Simulation summary

Sc2InAl3N6 (#164) by PET-OMAD-S (machine-learned potential) (remark: without LO-TO splitting) => top zone-centre optical mode 722 cm⁻¹
ordered Rb0.5Cs0.5O3 (#65) by HSE03 (remark: without LO-TO splitting) => top zone-centre optical mode 1409 cm⁻¹
Sn3Ge3Pb4 (R3m) by r2SCAN (remark: without LO-TO splitting) => top zone-centre optical mode 203 cm⁻¹
Pt2Al (#36), using the Ni2Al cell parameters by PBEsol (remark: without LO-TO splitting) => top zone-centre optical mode 540 cm⁻¹
Sn2ZrS4Se2 (#156) by MACE-MPA-0+D3(BJ) (machine-learned potential) (remark: without LO-TO splitting) => top zone-centre optical mode 337 cm⁻¹
SiTeS4 (#10) by PET-MAD-S 1.6+D3(BJ) (machine-learned potential) (remark: without LO-TO splitting) => top zone-centre optical mode 430 cm⁻¹
Co2AlGe (#123) by SevenNet-0 (machine-learned potential) (remark: without LO-TO splitting) => top zone-centre optical mode 306 cm⁻¹
BaZnGe (#187) by PBEsol (remark: without LO-TO splitting) => top zone-centre optical mode 197 cm⁻¹
Ti2ZrVGe2 (#115), -1% equibiaxial strain in (001) by HSEsol (remark: without LO-TO splitting) => top zone-centre optical mode 359 cm⁻¹
Zr8Pt2AgAu (#139), -2.4% biaxial (100) strain at constant perpendicular cell length by MACE-MPA-0 (machine-learned potential) (remark: without LO-TO splitting) => top zone-centre optical mode 233 cm⁻¹
InGaAl4P6 (#156), -3% biaxial (0001) strain at constant perpendicular cell length by r2SCAN (remark: without LO-TO splitting) => top zone-centre optical mode 508 cm⁻¹
Ca2Cu2SiGe (P-6m2) by HSE06 (remark: doubtful: it relaxed to a cell whose proportions differ from the given one's by over 8%; without LO-TO splitting) => top zone-centre optical mode 312 cm⁻¹